Li₂TiWO₆ (space group R3) was studied in PBEsol, where its net magnetization equals 0.0 μB/atom.

La₃ONS₂ (space group C2/m) was studied in r2SCAN, where its net magnetization equals 0.0 μB/atom.

RbFeSe₂ (space group I4̄2d) was studied in r²SCAN+rVV10, where its net magnetization equals 0.0 μB/atom.

H₂B₂P₂O₇ (space group P2₁2₁2) was studied in r2SCAN, where its net magnetization equals 0.0 μB/atom.

Within r2SCAN, PbTh2ON (space group I-4m2) is found to have a net magnetization of 0.0 μB/atom.

Within r²SCAN+rVV10, Au₃Tl₃As₂ (space group R3̄m) is found to have a net magnetization of 0.0 μB/atom.

Within r2SCAN, ordered W₀.₂Mo₀.₈Te₀.₈Se₁.₂ (space group Cm) is found to have a net magnetization of 0.0 μB/atom.

Within r²SCAN+rVV10, Li2Pb2Te3 (space group R-3m) is found to have a net magnetization of 0.0 μB/atom.